* amorphous SiO2 with 4.1 OH per nm², tetrakis(tert-butoxo)hafnium adsorbed on a full inhibitor layer of butylphosphonic acid (bound by BuPO3H2 + OH* → PC4H10O3* + H2O; 3.4 per nm²), less one molecule per cell,, 1.45 nm² cell: transition-state theory on ωB97M-V//r2SCAN+rVV10 (remark: not checked against measurements; one patch of a glass that a learned potential made; the slab has a lower form; with estimated vibrations) log10 of the rate coefficient for molecular desorption in s⁻¹ at 150 °C 8.0, log10 of the rate coefficient for molecular desorption in s⁻¹ at 250 °C 11.3